DFT results

| Compound | Symmetry | Method | E_form [eV/atom] |
|---|---|---|---|
| AuPdSi4 | #123 | MS-B86bl | 0.1 |
| Pb2ZnSnTe4 | P2/m | SevenNet-l3i5 (machine-learned potential) | -0.3 |